crystal & space group & theory & result \\
\hline
K$_2$Ti(OH)$_6$ & R-3, no. 148 & r2SCAN+rVV10 & elastic constant C$_{15}$ -1.8 GPa \\
BaPtS2 & Cmcm & r2SCAN+rVV10 & elastic constant C$_{44}$ 12.9 GPa; elastic constant C$_{55}$ 4.2 GPa; elastic constant C$_{66}$ 31.5 GPa \\
Ba$_2$SrLaO$_4$ & P2/m, no. 10 & DFT (r2SCAN) & elastic constant C$_{44}$ 51.2 GPa; elastic constant C$_{55}$ 49.6 GPa; elastic constant C$_{66}$ 49.3 GPa; elastic constant C$_{15}$ -6.2 GPa; elastic constant C$_{25}$ 4.8 GPa; elastic constant C$_{35}$ -1.5 GPa \\
PdP$_3$O$_9$ & P-1, no. 2 & DFT (r2SCAN) & elastic constant C$_{11}$ 70.2 GPa; elastic constant C$_{12}$ 9.0 GPa; elastic constant C$_{13}$ 21.0 GPa; elastic constant C$_{22}$ 51.8 GPa; elastic constant C$_{23}$ 4.9 GPa; elastic constant C$_{33}$ 72.0 GPa \\
C8H4CuN2O4 & Pnma & r2SCAN+rVV10 & elastic constant C$_{11}$ 75.2 GPa; elastic constant C$_{12}$ 14.0 GPa; elastic constant C$_{13}$ 26.0 GPa; elastic constant C$_{22}$ 129 GPa; elastic constant C$_{23}$ 3.0 GPa; elastic constant C$_{33}$ 41.1 GPa \\
SrWO2N & P1 & DFT (r2SCAN) & elastic constant C$_{44}$ 112 GPa; elastic constant C$_{55}$ 134 GPa; elastic constant C$_{66}$ 104 GPa; elastic constant C$_{14}$ 12.3 GPa; elastic constant C$_{15}$ 1.1 GPa; elastic constant C$_{16}$ -0.3 GPa \\
CoPS & Pca2$_1$, no. 29 & DFT (r2SCAN) & elastic constant C$_{44}$ 117 GPa; elastic constant C$_{55}$ 116 GPa; elastic constant C$_{66}$ 118 GPa \\
SrAg$_3$In & Cm, no. 8 & DFT (r2SCAN) & elastic constant C$_{11}$ 46.3 GPa; elastic constant C$_{12}$ 46.2 GPa; elastic constant C$_{13}$ 54.7 GPa; elastic constant C$_{22}$ 79.6 GPa; elastic constant C$_{23}$ 35.3 GPa; elastic constant C$_{33}$ 101 GPa \\
ZnInAlSe$_4$ & I-4, no. 82 & r2SCAN+rVV10 & elastic constant C$_{11}$ 62.9 GPa; elastic constant C$_{12}$ 38.8 GPa; elastic constant C$_{13}$ 31.6 GPa; elastic constant C$_{33}$ 62.1 GPa; elastic constant C$_{44}$ 30.5 GPa; elastic constant C$_{66}$ 38.7 GPa \\
C$_{13}$H$_{17}$BCl$_2$N$_2$ & Cc, no. 9 & r2SCAN+rVV10 & elastic constant C$_{44}$ 3.6 GPa; elastic constant C$_{55}$ 5.0 GPa; elastic constant C$_{66}$ 5.6 GPa; elastic constant C$_{15}$ 1.8 GPa; elastic constant C$_{25}$ -1.1 GPa; elastic constant C$_{35}$ 0.6 GPa \\
Sr$_{12}$Ti$_8$O$_{27}$ & P-1, no. 2 & r2SCAN+U & elastic constant C$_{44}$ 68.8 GPa; elastic constant C$_{55}$ 70.5 GPa; elastic constant C$_{66}$ 91.4 GPa; elastic constant C$_{14}$ 0.3 GPa; elastic constant C$_{15}$ -0.5 GPa; elastic constant C$_{16}$ 0.0 GPa \\
LaMg$_9$Ag$_3$ & C2/m, no. 12 & DFT (r2SCAN) & elastic constant C$_{46}$ 1.0 GPa \\
C11H9NO2 & P-1 & r2SCAN+rVV10 & elastic constant C$_{45}$ -0.1 GPa; elastic constant C$_{46}$ -1.8 GPa; elastic constant C$_{56}$ -0.5 GPa \\
Ba2AlSbS5 & Pnma & r2SCAN+rVV10 & elastic constant C$_{44}$ 30.3 GPa; elastic constant C$_{55}$ 17.2 GPa; elastic constant C$_{66}$ 14.7 GPa \\
YCo$_2$Al$_5$ & Immm, no. 71 & DFT (r2SCAN) & elastic constant C$_{44}$ 39.5 GPa; elastic constant C$_{55}$ 64.0 GPa; elastic constant C$_{66}$ 80.4 GPa \\
SrCaMgBi2 & Cmc21 & r2SCAN+rVV10 & elastic constant C$_{11}$ 82.6 GPa; elastic constant C$_{12}$ 30.2 GPa; elastic constant C$_{13}$ 21.6 GPa; elastic constant C$_{22}$ 64.7 GPa; elastic constant C$_{23}$ 14.7 GPa; elastic constant C$_{33}$ 47.7 GPa \\
Co4AgAl5 & P4/mmm & DFT (r2SCAN) & elastic constant C$_{11}$ 285 GPa; elastic constant C$_{12}$ 94.5 GPa; elastic constant C$_{13}$ 110 GPa; elastic constant C$_{33}$ 214 GPa; elastic constant C$_{44}$ 110 GPa; elastic constant C$_{66}$ 125 GPa \\
MnSb$_2$F$_{12}$ & P-1, no. 2 & r2SCAN+U+rVV10 & elastic constant C$_{45}$ 0.8 GPa; elastic constant C$_{46}$ 1.1 GPa; elastic constant C$_{56}$ -5.0 GPa \\
Y$_2$SiS$_5$ & P2$_1$/c, no. 14 & DFT (r2SCAN) & elastic constant C$_{11}$ 102 GPa; elastic constant C$_{12}$ 61.7 GPa; elastic constant C$_{13}$ 41.5 GPa; elastic constant C$_{22}$ 127 GPa; elastic constant C$_{23}$ 37.8 GPa; elastic constant C$_{33}$ 116 GPa \\
Mg3HfZr2N6 & C2/m & DFT (r2SCAN) & elastic constant C$_{44}$ 109 GPa; elastic constant C$_{55}$ 168 GPa; elastic constant C$_{66}$ 171 GPa; elastic constant C$_{15}$ -5.0 GPa; elastic constant C$_{25}$ 20.9 GPa; elastic constant C$_{35}$ 44.4 GPa \\
GeSi & C2/m & DFT (r2SCAN) & elastic constant C$_{44}$ 42.1 GPa; elastic constant C$_{55}$ 60.7 GPa; elastic constant C$_{66}$ 59.7 GPa; elastic constant C$_{15}$ 0.4 GPa; elastic constant C$_{25}$ 0.1 GPa; elastic constant C$_{35}$ -0.9 GPa \\
Sr$_2$Rh$_4$GaSb$_3$ & P-4m2, no. 115 & DFT (r2SCAN) & elastic constant C$_{11}$ 140 GPa; elastic constant C$_{12}$ 67.2 GPa; elastic constant C$_{13}$ 99.8 GPa; elastic constant C$_{33}$ 143 GPa; elastic constant C$_{44}$ 43.3 GPa; elastic constant C$_{66}$ 18.6 GPa \\
Ni$_5$SiB & P4/mmm, no. 123 & DFT (r2SCAN) & elastic constant C$_{11}$ 332 GPa; elastic constant C$_{12}$ 218 GPa; elastic constant C$_{13}$ 174 GPa; elastic constant C$_{33}$ 394 GPa; elastic constant C$_{44}$ 90.0 GPa; elastic constant C$_{66}$ 176 GPa \\
Ba$_3$ScP$_3$ & P2$_1$/c, no. 14 & r2SCAN+rVV10 & elastic constant C$_{46}$ 2.6 GPa \\
NbVO4 & C2/c & r2SCAN+U & elastic constant C$_{46}$ -10.6 GPa \\
Ca$_3$Ag$_4$Ga$_2$ & C2/m, no. 12 & DFT (r2SCAN) & elastic constant C$_{11}$ 83.8 GPa; elastic constant C$_{12}$ 39.6 GPa; elastic constant C$_{13}$ 37.5 GPa; elastic constant C$_{22}$ 112 GPa; elastic constant C$_{23}$ 37.0 GPa; elastic constant C$_{33}$ 78.4 GPa \\
ordered Ba$_{1.5}$Sr$_{0.5}$Si & Pmc2$_1$, no. 26 & DFT (r2SCAN) & elastic constant C$_{11}$ 42.6 GPa; elastic constant C$_{12}$ 15.8 GPa; elastic constant C$_{13}$ 15.1 GPa; elastic constant C$_{22}$ 44.5 GPa; elastic constant C$_{23}$ 16.5 GPa; elastic constant C$_{33}$ 34.0 GPa \\
YFeNi$_4$ & Cmmm, no. 65 & DFT (r2SCAN) & elastic constant C$_{44}$ 62.9 GPa; elastic constant C$_{55}$ 87.4 GPa; elastic constant C$_{66}$ 60.9 GPa \\
Lu(OH)$_2$Cl & P2$_1$/m, no. 11 & r2SCAN+rVV10 & elastic constant C$_{44}$ 29.7 GPa; elastic constant C$_{55}$ 23.0 GPa; elastic constant C$_{66}$ 57.3 GPa; elastic constant C$_{15}$ -16.4 GPa; elastic constant C$_{25}$ 9.3 GPa; elastic constant C$_{35}$ -3.7 GPa \\
Cu$_2$AsS$_3$ & Cc, no. 9 & DFT (r2SCAN) & elastic constant C$_{44}$ 9.4 GPa; elastic constant C$_{55}$ 7.2 GPa; elastic constant C$_{66}$ 32.4 GPa; elastic constant C$_{15}$ 1.0 GPa; elastic constant C$_{25}$ -10.2 GPa; elastic constant C$_{35}$ -10.4 GPa \\
Sr2Co(PO4)2 & P21/c & r2SCAN+U & elastic constant C$_{46}$ 7.5 GPa \\
C$_2$H$_{12}$O$_4$S & P2$_1$/c, no. 14 & r2SCAN+rVV10 & elastic constant C$_{11}$ 18.4 GPa; elastic constant C$_{12}$ 9.8 GPa; elastic constant C$_{13}$ 8.9 GPa; elastic constant C$_{22}$ 14.5 GPa; elastic constant C$_{23}$ 8.0 GPa; elastic constant C$_{33}$ 26.7 GPa \\